Computed values

Within GGA-PBEsol, zinc-blende BN (at 6 gigapascals) is found to have a shear modulus (Hill average) of 398.7 GPa, a Young's modulus (Hill average) of 902.0 GPa, an elastic constant C11 of 819.8 GPa, an elastic constant C12 of 201.3 GPa and an elastic constant C44 of 472.6 GPa. In the lab, BN (cubic (c-BN), F-43m) at ambient pressure shows a C11 of 820 GPa and a C12 of 190 GPa. In the lab, BN (cubic, F-43m) at ambient pressure shows a shear modulus of 405 GPa (polycrystal, 298 K), a Young's modulus of 860 GPa and a C44 of 480 GPa.